First-principles data

compound & functional & result \\
\hline
adsorbed MoO$_{2}$(C$_{2}$H$_{4}$)Br on Mo(110) & rev-vdW-DF2 & shortest Mo(adsorbate)–Mo(surface) bond length 2.50 Å; shortest Br–Mo bond length between adsorbate and surface 2.83 Å; shortest C–Mo bond length between adsorbate and surface 2.21 Å; shortest H–Mo bond length between adsorbate and surface 2.04 Å; shortest O–Mo bond length between adsorbate and surface 2.09 Å; d(Mo–Br) in the adsorbate 2.66 Å \\
Mo(NH2)Cl5 adsorbed on Mo/N-terminated β-Mo2N(001) & rev-vdW-DF2 & shortest Mo(adsorbate)–Mo(surface) bond length 3.46 Å; shortest Cl–Mo bond length between adsorbate and surface 2.40 Å; shortest N–Mo bond length between adsorbate and surface 2.11 Å; max. Mo-Cl bond length (adsorbate) 2.59 Å; d(Mo–N) in the adsorbate 2.15 Å; d(N–H) in the adsorbate 1.03 Å \\